the aqueous equilibrium [Cu(H2O)6]²⁺ + C5H7NO4²⁻ ⇌ [Cu(C5H7NO4)(H2O)3] + 3 H2O, ligand, in any protonation state: L-glutamate by PBE0-D3(BJ)/SMD//B3LYP-D4 with no outer waters (remark: the same calculation in ωB97M-V/SMD missed its lab check; the method's mean absolute error on like measurements is 8.8 log units) -> log10 of the stability constant at 25 °C 25.1
gas-phase reaction SiH2(NEt2)2 + H2O → SiH(NEt2)2(OH) + H2 by transition-state theory on r2SCAN-D4//PBE0-D3(BJ) (remark: not checked against measurements; the barrier from the reactants' complex may be much higher) -> log10 k_eff (s⁻¹) per molecule at 100 Pa co-reactant pressure and 200 °C -10.0, log10 k_eff (s⁻¹) per molecule at 100 Pa co-reactant pressure and 300 °C -8.0, log10 k_eff (s⁻¹) per molecule at 100 Pa co-reactant pressure and 400 °C -6.6